Relaxed structures from a DFT study of an adlayer of CH2CHCHCH2 on Ir(100)

They can include metastable forms and reference structures, such as a clean host or a free molecule. Learned potentials proposed many of the starting structures, and made any amorphous part.

A slab (C12H18Ir80), relaxed in rev-vdW-DF2 with the first 48 atoms held:
110
Lattice="10.9144 0 0 0 10.9144 0 0 0 25" pbc="T T F"
Ir 0 0 6
Ir 2.729 0 6
Ir 5.457 0 6
Ir 8.186 0 6
Ir 0 2.729 6
Ir 2.729 2.729 6
Ir 5.457 2.729 6
Ir 8.186 2.729 6
Ir 0 5.457 6
Ir 2.729 5.457 6
Ir 5.457 5.457 6
Ir 8.186 5.457 6
Ir 0 8.186 6
Ir 2.729 8.186 6
Ir 5.457 8.186 6
Ir 8.186 8.186 6
Ir 1.364 1.364 7.929
Ir 4.093 1.364 7.929
Ir 6.822 1.364 7.929
Ir 9.55 1.364 7.929
Ir 1.364 4.093 7.929
Ir 4.093 4.093 7.929
Ir 6.822 4.093 7.929
Ir 9.55 4.093 7.929
Ir 1.364 6.822 7.929
Ir 4.093 6.822 7.929
Ir 6.822 6.822 7.929
Ir 9.55 6.822 7.929
Ir 1.364 9.55 7.929
Ir 4.093 9.55 7.929
Ir 6.822 9.55 7.929
Ir 9.55 9.55 7.929
Ir 0 0 9.859
Ir 2.729 0 9.859
Ir 5.457 0 9.859
Ir 8.186 0 9.859
Ir 0 2.729 9.859
Ir 2.729 2.729 9.859
Ir 5.457 2.729 9.859
Ir 8.186 2.729 9.859
Ir 0 5.457 9.859
Ir 2.729 5.457 9.859
Ir 5.457 5.457 9.859
Ir 8.186 5.457 9.859
Ir 0 8.186 9.859
Ir 2.729 8.186 9.859
Ir 5.457 8.186 9.859
Ir 8.186 8.186 9.859
Ir 1.364 1.348 11.822
Ir 4.103 1.368 11.828
Ir 9.54 1.368 11.828
Ir 1.364 4.097 11.785
Ir 4.099 4.099 11.806
Ir 6.822 4.081 11.795
Ir 9.544 4.099 11.806
Ir 1.364 6.84 11.821
Ir 4.102 6.819 11.83
Ir 6.822 6.826 11.846
Ir 9.541 6.819 11.83
Ir 4.074 9.549 11.812
Ir 9.57 9.549 11.812
Ir 6.822 9.555 11.837
Ir 6.822 1.365 11.865
Ir 1.364 9.549 11.869
Ir 0.021 2.753 13.612
Ir 2.708 2.753 13.612
Ir 0.018 5.436 13.623
Ir 2.711 5.436 13.623
Ir 2.75 0.033 13.692
Ir 10.893 0.033 13.692
Ir 5.431 2.758 13.685
Ir 8.212 2.758 13.685
Ir 5.477 5.424 13.678
Ir 8.166 5.423 13.678
Ir 2.751 8.15 13.692
Ir 5.426 8.213 13.685
Ir 8.217 8.213 13.685
Ir 10.892 8.15 13.692
Ir 5.424 10.888 13.685
Ir 8.219 10.888 13.685
C 3.421 0.077 15.725
C 10.223 0.076 15.725
C 5.377 3.425 15.719
C 8.267 3.425 15.719
C 6.074 4.744 15.674
C 7.57 4.744 15.674
C 3.422 8.105 15.725
C 10.221 8.104 15.725
C 4.74 8.801 15.683
C 8.903 8.8 15.683
C 4.739 10.296 15.683
C 8.904 10.296 15.683
H 3.512 1.121 16.047
H 10.131 1.12 16.047
H 4.332 3.527 16.038
H 9.312 3.527 16.038
H 3.514 7.059 16.043
H 10.13 7.058 16.043
H 5.881 2.634 16.296
H 7.762 2.633 16.296
H 5.634 5.541 16.296
H 8.01 5.541 16.296
H 5.538 8.361 16.302
H 8.105 8.361 16.302
H 0.098 8.608 16.301
H 2.63 8.608 16.301
H 0.1 10.484 16.299
H 2.629 10.485 16.299
H 5.536 10.738 16.302
H 8.107 10.738 16.302

A slab (C12H18Ir80), relaxed in rev-vdW-DF2 with the first 48 atoms held:
110
Lattice="10.9144 0 0 0 10.9144 0 0 0 25" pbc="T T F"
Ir 0 0 6
Ir 2.729 0 6
Ir 5.457 0 6
Ir 8.186 0 6
Ir 0 2.729 6
Ir 2.729 2.729 6
Ir 5.457 2.729 6
Ir 8.186 2.729 6
Ir 0 5.457 6
Ir 2.729 5.457 6
Ir 5.457 5.457 6
Ir 8.186 5.457 6
Ir 0 8.186 6
Ir 2.729 8.186 6
Ir 5.457 8.186 6
Ir 8.186 8.186 6
Ir 1.364 1.364 7.929
Ir 4.093 1.364 7.929
Ir 6.822 1.364 7.929
Ir 9.55 1.364 7.929
Ir 1.364 4.093 7.929
Ir 4.093 4.093 7.929
Ir 6.822 4.093 7.929
Ir 9.55 4.093 7.929
Ir 1.364 6.822 7.929
Ir 4.093 6.822 7.929
Ir 6.822 6.822 7.929
Ir 9.55 6.822 7.929
Ir 1.364 9.55 7.929
Ir 4.093 9.55 7.929
Ir 6.822 9.55 7.929
Ir 9.55 9.55 7.929
Ir 0 0 9.859
Ir 2.729 0 9.859
Ir 5.457 0 9.859
Ir 8.186 0 9.859
Ir 0 2.729 9.859
Ir 2.729 2.729 9.859
Ir 5.457 2.729 9.859
Ir 8.186 2.729 9.859
Ir 0 5.457 9.859
Ir 2.729 5.457 9.859
Ir 5.457 5.457 9.859
Ir 8.186 5.457 9.859
Ir 0 8.186 9.859
Ir 2.729 8.186 9.859
Ir 5.457 8.186 9.859
Ir 8.186 8.186 9.859
Ir 4.099 1.35 11.836
Ir 1.359 1.359 11.825
Ir 6.817 1.37 11.828
Ir 9.546 1.379 11.831
Ir 1.35 4.1 11.836
Ir 4.098 4.098 11.83
Ir 6.824 4.09 11.817
Ir 9.551 4.089 11.837
Ir 1.37 6.817 11.828
Ir 4.09 6.824 11.817
Ir 6.825 6.825 11.79
Ir 9.562 6.814 11.803
Ir 1.379 9.546 11.831
Ir 4.089 9.551 11.837
Ir 6.814 9.562 11.803
Ir 9.567 9.568 11.806
Ir 2.726 2.727 13.603
Ir 5.49 5.49 13.62
Ir 8.179 5.489 13.626
Ir 5.489 8.18 13.626
Ir 8.187 8.187 13.622
Ir 10.891 8.181 13.604
Ir 8.181 10.891 13.604
Ir 2.717 0.008 13.694
Ir 0.008 2.718 13.694
Ir 8.166 2.739 13.691
Ir 10.899 5.477 13.697
Ir 2.739 8.167 13.691
Ir 5.477 10.898 13.697
Ir 10.882 10.882 13.749
Ir 5.432 2.77 13.752
Ir 2.769 5.433 13.752
C 2.274 0.1 15.771
C 5.687 0.385 15.776
C 10.736 0.833 15.82
C 5.336 1.811 15.825
C 0.098 2.277 15.771
C 7.723 2.752 15.77
C 6.259 2.901 15.824
C 1.817 5.338 15.825
C 0.389 5.687 15.776
C 2.905 6.264 15.824
C 2.752 7.728 15.77
C 0.83 10.738 15.82
H 6.717 0.153 16.082
H 2.534 1.103 16.136
H 1.1 2.538 16.137
H 0.156 6.716 16.081
H 9.747 0.525 16.17
H 8.084 1.808 16.203
H 4.324 2.049 16.16
H 8.243 3.613 16.212
H 5.879 3.861 16.19
H 2.057 4.327 16.162
H 3.866 5.887 16.187
H 1.807 8.087 16.201
H 3.612 8.25 16.212
H 0.521 9.749 16.172
H 10.25 2.877 16.278
H 10.66 4.976 16.308
H 2.875 10.253 16.28
H 4.977 10.654 16.307

A slab (C12H18Ir80), relaxed in rev-vdW-DF2 with the first 48 atoms held:
110
Lattice="10.9144 0 0 0 10.9144 0 0 0 25" pbc="T T F"
Ir 0 0 6
Ir 2.729 0 6
Ir 5.457 0 6
Ir 8.186 0 6
Ir 0 2.729 6
Ir 2.729 2.729 6
Ir 5.457 2.729 6
Ir 8.186 2.729 6
Ir 0 5.457 6
Ir 2.729 5.457 6
Ir 5.457 5.457 6
Ir 8.186 5.457 6
Ir 0 8.186 6
Ir 2.729 8.186 6
Ir 5.457 8.186 6
Ir 8.186 8.186 6
Ir 1.364 1.364 7.929
Ir 4.093 1.364 7.929
Ir 6.822 1.364 7.929
Ir 9.55 1.364 7.929
Ir 1.364 4.093 7.929
Ir 4.093 4.093 7.929
Ir 6.822 4.093 7.929
Ir 9.55 4.093 7.929
Ir 1.364 6.822 7.929
Ir 4.093 6.822 7.929
Ir 6.822 6.822 7.929
Ir 9.55 6.822 7.929
Ir 1.364 9.55 7.929
Ir 4.093 9.55 7.929
Ir 6.822 9.55 7.929
Ir 9.55 9.55 7.929
Ir 0 0 9.859
Ir 2.729 0 9.859
Ir 5.457 0 9.859
Ir 8.186 0 9.859
Ir 0 2.729 9.859
Ir 2.729 2.729 9.859
Ir 5.457 2.729 9.859
Ir 8.186 2.729 9.859
Ir 0 5.457 9.859
Ir 2.729 5.457 9.859
Ir 5.457 5.457 9.859
Ir 8.186 5.457 9.859
Ir 0 8.186 9.859
Ir 2.729 8.186 9.859
Ir 5.457 8.186 9.859
Ir 8.186 8.186 9.859
Ir 1.362 1.349 11.817
Ir 4.095 1.371 11.821
Ir 6.809 1.361 11.843
Ir 9.549 1.363 11.803
Ir 1.365 4.094 11.786
Ir 4.108 4.091 11.823
Ir 6.818 4.097 11.818
Ir 9.542 4.103 11.804
Ir 1.364 6.831 11.826
Ir 4.118 6.801 11.839
Ir 9.54 6.82 11.824
Ir 4.073 9.547 11.809
Ir 9.572 9.549 11.805
Ir 6.821 9.55 11.834
Ir 6.826 6.82 11.856
Ir 1.365 9.546 11.866
Ir 2.702 2.749 13.617
Ir 8.211 2.721 13.608
Ir 0.004 2.75 13.615
Ir 0.011 5.432 13.624
Ir 2.701 5.434 13.621
Ir 2.743 0.032 13.68
Ir 10.892 0.037 13.685
Ir 5.469 2.727 13.69
Ir 8.198 5.433 13.698
Ir 2.752 8.149 13.693
Ir 5.428 8.226 13.681
Ir 8.22 8.221 13.681
Ir 10.893 8.155 13.686
Ir 5.416 10.896 13.678
Ir 8.22 10.904 13.675
Ir 5.445 5.458 13.758
C 3.355 0.071 15.718
C 10.224 0.104 15.717
C 3.44 8.111 15.721
C 10.241 8.138 15.72
C 4.74 8.842 15.671
C 8.915 8.822 15.671
C 4.697 10.338 15.671
C 8.909 10.319 15.67
C 5.622 3.043 15.781
C 5.348 4.484 15.836
C 7.798 5.279 15.779
C 6.343 5.509 15.833
H 10.127 1.152 16.027
H 3.558 7.068 16.041
H 10.17 7.095 16.049
H 3.393 1.114 16.052
H 6.628 2.749 16.112
H 8.119 4.286 16.122
H 4.348 4.77 16.174
H 6.024 6.483 16.209
H 4.855 2.44 16.282
H 8.373 6.061 16.29
H 5.548 8.447 16.308
H 8.122 8.387 16.302
H 2.64 8.59 16.306
H 0.113 8.656 16.29
H 2.58 10.446 16.282
H 0.102 10.522 16.297
H 5.478 10.8 16.297
H 8.107 10.756 16.288

A slab (C12H18Ir80), relaxed in rev-vdW-DF2 with the first 48 atoms held:
110
Lattice="10.9144 0 0 0 10.9144 0 0 0 25" pbc="T T F"
Ir 0 0 6
Ir 2.729 0 6
Ir 5.457 0 6
Ir 8.186 0 6
Ir 0 2.729 6
Ir 2.729 2.729 6
Ir 5.457 2.729 6
Ir 8.186 2.729 6
Ir 0 5.457 6
Ir 2.729 5.457 6
Ir 5.457 5.457 6
Ir 8.186 5.457 6
Ir 0 8.186 6
Ir 2.729 8.186 6
Ir 5.457 8.186 6
Ir 8.186 8.186 6
Ir 1.364 1.364 7.929
Ir 4.093 1.364 7.929
Ir 6.822 1.364 7.929
Ir 9.55 1.364 7.929
Ir 1.364 4.093 7.929
Ir 4.093 4.093 7.929
Ir 6.822 4.093 7.929
Ir 9.55 4.093 7.929
Ir 1.364 6.822 7.929
Ir 4.093 6.822 7.929
Ir 6.822 6.822 7.929
Ir 9.55 6.822 7.929
Ir 1.364 9.55 7.929
Ir 4.093 9.55 7.929
Ir 6.822 9.55 7.929
Ir 9.55 9.55 7.929
Ir 0 0 9.859
Ir 2.729 0 9.859
Ir 5.457 0 9.859
Ir 8.186 0 9.859
Ir 0 2.729 9.859
Ir 2.729 2.729 9.859
Ir 5.457 2.729 9.859
Ir 8.186 2.729 9.859
Ir 0 5.457 9.859
Ir 2.729 5.457 9.859
Ir 5.457 5.457 9.859
Ir 8.186 5.457 9.859
Ir 0 8.186 9.859
Ir 2.729 8.186 9.859
Ir 5.457 8.186 9.859
Ir 8.186 8.186 9.859
Ir 1.36 1.356 11.811
Ir 4.097 1.372 11.819
Ir 9.557 1.354 11.821
Ir 1.367 4.094 11.783
Ir 4.11 4.093 11.824
Ir 6.824 4.095 11.823
Ir 9.546 4.103 11.804
Ir 1.369 6.821 11.8
Ir 4.119 6.799 11.835
Ir 9.533 6.823 11.829
Ir 4.08 9.546 11.808
Ir 6.827 9.546 11.844
Ir 1.368 9.556 11.838
Ir 9.559 9.551 11.829
Ir 6.826 1.343 11.851
Ir 6.825 6.822 11.855
Ir 2.701 2.749 13.614
Ir 8.212 2.73 13.604
Ir 0.009 2.756 13.62
Ir 0.015 5.449 13.627
Ir 2.7 5.436 13.617
Ir 0.017 8.156 13.614
Ir 0.012 0 13.687
Ir 2.733 0.033 13.663
Ir 5.466 2.726 13.691
Ir 8.206 5.434 13.695
Ir 2.731 8.148 13.685
Ir 5.418 8.226 13.687
Ir 8.213 8.198 13.701
Ir 5.406 10.896 13.682
Ir 8.177 0.019 13.756
Ir 5.441 5.457 13.759
C 3.294 0.069 15.705
C 3.4 8.111 15.714
C 4.696 8.848 15.664
C 4.64 10.348 15.661
C 9.235 0.165 15.831
C 5.581 3.063 15.781
C 5.355 4.516 15.834
C 7.832 5.221 15.777
C 6.389 5.502 15.832
C 8.414 8.639 15.773
C 8.198 10.096 15.831
C 10.671 10.807 15.786
H 3.327 1.112 16.046
H 3.522 7.07 16.036
H 8.947 1.175 16.134
H 6.569 2.74 16.139
H 8.115 4.207 16.089
H 9.411 8.31 16.103
H 0.055 9.809 16.137
H 0.366 0.683 16.24
H 4.37 4.837 16.187
H 6.102 6.492 16.195
H 7.24 10.427 16.238
H 4.783 2.49 16.269
H 8.45 5.965 16.292
H 7.635 8.078 16.306
H 5.492 8.461 16.322
H 2.595 8.586 16.297
H 2.521 10.436 16.262
H 5.389 10.82 16.317

A slab (C16H24Ir80), relaxed in rev-vdW-DF2 with the first 48 atoms held:
120
Lattice="10.9144 0 0 0 10.9144 0 0 0 25" pbc="T T F"
Ir 0 0 6
Ir 2.729 0 6
Ir 5.457 0 6
Ir 8.186 0 6
Ir 0 2.729 6
Ir 2.729 2.729 6
Ir 5.457 2.729 6
Ir 8.186 2.729 6
Ir 0 5.457 6
Ir 2.729 5.457 6
Ir 5.457 5.457 6
Ir 8.186 5.457 6
Ir 0 8.186 6
Ir 2.729 8.186 6
Ir 5.457 8.186 6
Ir 8.186 8.186 6
Ir 1.364 1.364 7.929
Ir 4.093 1.364 7.929
Ir 6.822 1.364 7.929
Ir 9.55 1.364 7.929
Ir 1.364 4.093 7.929
Ir 4.093 4.093 7.929
Ir 6.822 4.093 7.929
Ir 9.55 4.093 7.929
Ir 1.364 6.822 7.929
Ir 4.093 6.822 7.929
Ir 6.822 6.822 7.929
Ir 9.55 6.822 7.929
Ir 1.364 9.55 7.929
Ir 4.093 9.55 7.929
Ir 6.822 9.55 7.929
Ir 9.55 9.55 7.929
Ir 0 0 9.859
Ir 2.729 0 9.859
Ir 5.457 0 9.859
Ir 8.186 0 9.859
Ir 0 2.729 9.859
Ir 2.729 2.729 9.859
Ir 5.457 2.729 9.859
Ir 8.186 2.729 9.859
Ir 0 5.457 9.859
Ir 2.729 5.457 9.859
Ir 5.457 5.457 9.859
Ir 8.186 5.457 9.859
Ir 0 8.186 9.859
Ir 2.729 8.186 9.859
Ir 5.457 8.186 9.859
Ir 8.186 8.186 9.859
Ir 1.355 1.372 11.831
Ir 4.093 1.359 11.797
Ir 6.83 1.372 11.831
Ir 9.55 1.376 11.837
Ir 1.373 4.101 11.831
Ir 4.093 4.104 11.837
Ir 6.813 4.101 11.831
Ir 9.55 4.088 11.796
Ir 1.356 6.829 11.831
Ir 4.093 6.816 11.796
Ir 6.83 6.829 11.831
Ir 9.55 6.833 11.837
Ir 9.55 9.545 11.796
Ir 1.373 9.558 11.831
Ir 4.093 9.562 11.837
Ir 6.813 9.558 11.831
Ir 2.712 0.028 13.689
Ir 5.474 0.028 13.689
Ir 2.759 2.702 13.663
Ir 5.427 2.702 13.663
Ir 0.017 2.757 13.69
Ir 8.169 2.757 13.69
Ir 8.216 5.431 13.663
Ir 10.884 5.431 13.663
Ir 2.712 5.485 13.69
Ir 5.474 5.485 13.689
Ir 0.017 8.213 13.689
Ir 2.759 8.159 13.663
Ir 5.426 8.159 13.663
Ir 8.169 8.214 13.689
Ir 8.216 10.887 13.663
Ir 10.884 10.887 13.663
C 2.657 0.71 15.716
C 5.527 0.71 15.717
C 3.347 2.03 15.658
C 4.837 2.03 15.658
C 0.07 3.439 15.716
C 8.114 3.439 15.716
C 8.805 4.759 15.659
C 10.295 4.759 15.658
C 2.658 6.167 15.716
C 5.528 6.167 15.716
C 3.347 7.488 15.658
C 4.838 7.488 15.658
C 0.07 8.896 15.716
C 8.114 8.895 15.716
C 8.804 10.216 15.658
C 10.294 10.216 15.658
H 1.619 0.818 16.042
H 6.565 0.817 16.043
H 1.109 3.547 16.042
H 7.076 3.547 16.042
H 1.62 6.275 16.043
H 6.566 6.275 16.042
H 1.108 9.002 16.043
H 7.076 9.004 16.043
H 8.378 0.095 16.292
H 10.719 0.096 16.291
H 8.62 2.661 16.311
H 10.479 2.66 16.31
H 2.921 2.824 16.292
H 5.262 2.826 16.291
H 3.164 5.389 16.311
H 5.022 5.389 16.31
H 8.38 5.554 16.292
H 10.721 5.554 16.291
H 8.619 8.116 16.31
H 10.478 8.117 16.31
H 2.922 8.282 16.291
H 5.263 8.282 16.291
H 3.162 10.846 16.31
H 5.021 10.846 16.31

A slab (C16H24Ir80), relaxed in rev-vdW-DF2 with the first 48 atoms held:
120
Lattice="10.9144 0 0 0 10.9144 0 0 0 25" pbc="T T F"
Ir 0 0 6
Ir 2.729 0 6
Ir 5.457 0 6
Ir 8.186 0 6
Ir 0 2.729 6
Ir 2.729 2.729 6
Ir 5.457 2.729 6
Ir 8.186 2.729 6
Ir 0 5.457 6
Ir 2.729 5.457 6
Ir 5.457 5.457 6
Ir 8.186 5.457 6
Ir 0 8.186 6
Ir 2.729 8.186 6
Ir 5.457 8.186 6
Ir 8.186 8.186 6
Ir 1.364 1.364 7.929
Ir 4.093 1.364 7.929
Ir 6.822 1.364 7.929
Ir 9.55 1.364 7.929
Ir 1.364 4.093 7.929
Ir 4.093 4.093 7.929
Ir 6.822 4.093 7.929
Ir 9.55 4.093 7.929
Ir 1.364 6.822 7.929
Ir 4.093 6.822 7.929
Ir 6.822 6.822 7.929
Ir 9.55 6.822 7.929
Ir 1.364 9.55 7.929
Ir 4.093 9.55 7.929
Ir 6.822 9.55 7.929
Ir 9.55 9.55 7.929
Ir 0 0 9.859
Ir 2.729 0 9.859
Ir 5.457 0 9.859
Ir 8.186 0 9.859
Ir 0 2.729 9.859
Ir 2.729 2.729 9.859
Ir 5.457 2.729 9.859
Ir 8.186 2.729 9.859
Ir 0 5.457 9.859
Ir 2.729 5.457 9.859
Ir 5.457 5.457 9.859
Ir 8.186 5.457 9.859
Ir 0 8.186 9.859
Ir 2.729 8.186 9.859
Ir 5.457 8.186 9.859
Ir 8.186 8.186 9.859
Ir 1.356 1.356 11.818
Ir 4.089 1.351 11.821
Ir 6.814 1.372 11.818
Ir 9.546 1.378 11.822
Ir 1.351 4.089 11.822
Ir 4.093 4.093 11.811
Ir 6.835 4.097 11.822
Ir 9.55 4.093 11.843
Ir 1.372 6.814 11.818
Ir 4.097 6.835 11.821
Ir 6.829 6.83 11.818
Ir 9.554 6.808 11.822
Ir 1.378 9.546 11.821
Ir 4.093 9.55 11.843
Ir 6.808 9.554 11.821
Ir 9.55 9.55 11.811
Ir 8.178 0.007 13.593
Ir 2.721 2.721 13.593
Ir 5.465 5.465 13.593
Ir 0.008 8.178 13.593
Ir 2.711 0.006 13.688
Ir 5.463 0.018 13.688
Ir 0.007 2.712 13.688
Ir 8.169 2.721 13.688
Ir 5.418 2.768 13.748
Ir 2.768 5.418 13.748
Ir 0.017 5.464 13.688
Ir 8.179 5.474 13.688
Ir 2.723 8.168 13.688
Ir 5.475 8.18 13.688
Ir 8.225 8.225 13.748
Ir 10.875 10.875 13.748
C 2.254 0.08 15.763
C 5.537 0.474 15.763
C 10.721 0.819 15.814
C 5.262 1.918 15.814
C 0.093 2.26 15.763
C 7.717 2.635 15.763
C 6.276 2.922 15.814
C 1.91 5.264 15.814
C 0.469 5.55 15.763
C 8.093 5.926 15.763
C 2.924 6.268 15.814
C 8.379 7.367 15.815
C 2.649 7.712 15.763
C 5.932 8.106 15.763
C 7.376 8.381 15.814
C 0.81 10.719 15.814
H 6.534 0.208 16.139
H 2.519 1.078 16.139
H 7.973 1.633 16.132
H 1.095 2.516 16.132
H 7.09 5.67 16.133
H 0.213 6.553 16.132
H 5.666 7.108 16.139
H 1.651 7.977 16.139
H 9.731 0.522 16.172
H 4.275 2.224 16.173
H 5.979 3.912 16.172
H 2.207 4.274 16.172
H 3.911 5.962 16.173
H 9.369 7.663 16.172
H 7.681 9.368 16.173
H 0.504 9.733 16.173
H 10.247 2.858 16.276
H 8.314 3.395 16.277
H 10.786 4.79 16.276
H 8.853 5.328 16.276
H 3.418 8.302 16.273
H 5.341 8.875 16.272
H 2.844 10.226 16.273
H 4.767 10.798 16.272

A slab (C16H24Ir80), relaxed in rev-vdW-DF2 with the first 48 atoms held:
120
Lattice="10.9144 0 0 0 10.9144 0 0 0 25" pbc="T T F"
Ir 0 0 6
Ir 2.729 0 6
Ir 5.457 0 6
Ir 8.186 0 6
Ir 0 2.729 6
Ir 2.729 2.729 6
Ir 5.457 2.729 6
Ir 8.186 2.729 6
Ir 0 5.457 6
Ir 2.729 5.457 6
Ir 5.457 5.457 6
Ir 8.186 5.457 6
Ir 0 8.186 6
Ir 2.729 8.186 6
Ir 5.457 8.186 6
Ir 8.186 8.186 6
Ir 1.364 1.364 7.929
Ir 4.093 1.364 7.929
Ir 6.822 1.364 7.929
Ir 9.55 1.364 7.929
Ir 1.364 4.093 7.929
Ir 4.093 4.093 7.929
Ir 6.822 4.093 7.929
Ir 9.55 4.093 7.929
Ir 1.364 6.822 7.929
Ir 4.093 6.822 7.929
Ir 6.822 6.822 7.929
Ir 9.55 6.822 7.929
Ir 1.364 9.55 7.929
Ir 4.093 9.55 7.929
Ir 6.822 9.55 7.929
Ir 9.55 9.55 7.929
Ir 0 0 9.859
Ir 2.729 0 9.859
Ir 5.457 0 9.859
Ir 8.186 0 9.859
Ir 0 2.729 9.859
Ir 2.729 2.729 9.859
Ir 5.457 2.729 9.859
Ir 8.186 2.729 9.859
Ir 0 5.457 9.859
Ir 2.729 5.457 9.859
Ir 5.457 5.457 9.859
Ir 8.186 5.457 9.859
Ir 0 8.186 9.859
Ir 2.729 8.186 9.859
Ir 5.457 8.186 9.859
Ir 8.186 8.186 9.859
Ir 1.37 1.376 11.822
Ir 4.089 1.365 11.797
Ir 6.829 1.358 11.796
Ir 9.565 1.354 11.829
Ir 1.369 4.092 11.843
Ir 4.082 4.093 11.792
Ir 6.824 4.106 11.81
Ir 9.549 4.097 11.818
Ir 1.355 6.802 11.834
Ir 4.106 6.822 11.824
Ir 6.832 6.827 11.849
Ir 1.345 9.548 11.799
Ir 4.101 9.541 11.808
Ir 6.836 9.548 11.816
Ir 9.534 6.834 11.87
Ir 9.552 9.549 11.866
Ir 5.444 0.018 13.595
Ir 8.172 2.71 13.595
Ir 2.72 8.212 13.641
Ir 0.041 0.017 13.695
Ir 8.158 0.041 13.692
Ir 2.767 2.704 13.686
Ir 5.447 2.74 13.656
Ir 10.9 2.738 13.683
Ir 0.014 5.436 13.711
Ir 5.429 5.424 13.665
Ir 8.148 5.42 13.721
Ir 2.761 5.465 13.68
Ir 0.045 8.172 13.703
Ir 5.46 8.212 13.685
Ir 2.724 10.882 13.651
Ir 8.178 8.19 13.763
C 2.132 8.788 15.641
C 2.1 10.276 15.646
C 0.764 0.016 15.71
C 3.508 2.622 15.699
C 10.792 3.235 15.745
C 4.815 3.335 15.651
C 4.772 4.831 15.652
C 3.429 5.475 15.704
C 0.822 8.083 15.705
C 10.787 4.712 15.769
C 8.236 4.931 15.792
C 9.57 5.478 15.804
C 7.284 8.289 15.823
C 5.817 8.438 15.764
C 8.225 9.367 15.823
C 7.916 10.791 15.787
H 3.639 1.58 16.003
H 8.133 3.859 16.006
H 0.964 7.043 16.007
H 6.899 0.157 16.088
H 0.848 1.043 16.062
H 3.493 6.511 16.052
H 9.674 6.528 16.085
H 9.235 9.108 16.142
H 5.44 9.416 16.1
H 0.773 2.838 16.235
H 9.894 2.76 16.169
H 8.672 0.507 16.273
H 5.618 2.916 16.278
H 2.736 3.104 16.321
H 2.679 4.931 16.3
H 0.726 5.185 16.264
H 5.533 5.285 16.305
H 7.481 5.517 16.322
H 7.651 7.365 16.271
H 5.29 7.626 16.284
H 2.937 8.376 16.268
H 0.006 10.4 16.308
H 2.883 10.718 16.283
H 0.079 8.56 16.366

A slab (C16H24Ir80), relaxed in rev-vdW-DF2 with the first 48 atoms held:
120
Lattice="10.9144 0 0 0 10.9144 0 0 0 25" pbc="T T F"
Ir 0 0 6
Ir 2.729 0 6
Ir 5.457 0 6
Ir 8.186 0 6
Ir 0 2.729 6
Ir 2.729 2.729 6
Ir 5.457 2.729 6
Ir 8.186 2.729 6
Ir 0 5.457 6
Ir 2.729 5.457 6
Ir 5.457 5.457 6
Ir 8.186 5.457 6
Ir 0 8.186 6
Ir 2.729 8.186 6
Ir 5.457 8.186 6
Ir 8.186 8.186 6
Ir 1.364 1.364 7.929
Ir 4.093 1.364 7.929
Ir 6.822 1.364 7.929
Ir 9.55 1.364 7.929
Ir 1.364 4.093 7.929
Ir 4.093 4.093 7.929
Ir 6.822 4.093 7.929
Ir 9.55 4.093 7.929
Ir 1.364 6.822 7.929
Ir 4.093 6.822 7.929
Ir 6.822 6.822 7.929
Ir 9.55 6.822 7.929
Ir 1.364 9.55 7.929
Ir 4.093 9.55 7.929
Ir 6.822 9.55 7.929
Ir 9.55 9.55 7.929
Ir 0 0 9.859
Ir 2.729 0 9.859
Ir 5.457 0 9.859
Ir 8.186 0 9.859
Ir 0 2.729 9.859
Ir 2.729 2.729 9.859
Ir 5.457 2.729 9.859
Ir 8.186 2.729 9.859
Ir 0 5.457 9.859
Ir 2.729 5.457 9.859
Ir 5.457 5.457 9.859
Ir 8.186 5.457 9.859
Ir 0 8.186 9.859
Ir 2.729 8.186 9.859
Ir 5.457 8.186 9.859
Ir 8.186 8.186 9.859
Ir 4.1 1.349 11.827
Ir 1.364 1.371 11.829
Ir 6.833 1.369 11.833
Ir 1.374 4.099 11.833
Ir 4.08 4.094 11.792
Ir 6.821 4.098 11.813
Ir 9.557 4.082 11.796
Ir 1.368 6.816 11.831
Ir 4.101 6.835 11.826
Ir 6.829 6.818 11.835
Ir 9.552 6.832 11.833
Ir 1.353 9.549 11.802
Ir 4.108 9.549 11.839
Ir 6.823 9.55 11.802
Ir 9.559 9.557 11.847
Ir 9.553 1.367 11.857
Ir 5.425 2.755 13.648
Ir 0.03 0.022 13.7
Ir 5.489 0.015 13.693
Ir 2.751 2.708 13.673
Ir 0.013 2.762 13.681
Ir 8.166 2.76 13.69
Ir 5.423 5.424 13.663
Ir 8.21 5.432 13.666
Ir 10.881 5.436 13.664
Ir 2.755 5.475 13.686
Ir 0.029 8.17 13.697
Ir 2.707 8.214 13.66
Ir 5.489 8.165 13.695
Ir 8.164 8.214 13.678
Ir 2.704 10.882 13.66
Ir 8.162 10.889 13.68
C 4.737 3.309 15.639
C 0.732 0.065 15.725
C 6.183 0.06 15.722
C 3.425 2.619 15.694
C 0.024 3.483 15.699
C 8.116 3.451 15.714
C 4.745 4.802 15.652
C 8.77 4.787 15.665
C 10.259 4.803 15.659
C 3.425 5.495 15.715
C 0.747 8.109 15.717
C 6.182 8.112 15.723
C 2.061 8.806 15.659
C 7.506 8.797 15.678
C 2.053 10.294 15.661
C 7.506 10.29 15.679
H 6.286 1.099 16.046
H 3.549 1.576 16
H 1.056 3.584 16.034
H 0.874 7.069 16.029
H 6.282 7.071 16.044
H 0.835 1.101 16.055
H 7.088 3.535 16.058
H 3.536 6.53 16.053
H 8.641 2.676 16.296
H 10.428 2.704 16.285
H 5.498 2.863 16.294
H 2.673 3.104 16.332
H 2.647 4.986 16.307
H 5.534 5.222 16.297
H 8.317 5.573 16.293
H 10.688 5.584 16.302
H 2.861 8.381 16.286
H 8.303 8.353 16.298
H 5.402 8.619 16.315
H 10.882 8.6 16.322
H 5.401 10.467 16.311
H 10.869 10.466 16.314
H 2.848 10.724 16.289
H 8.301 10.736 16.299
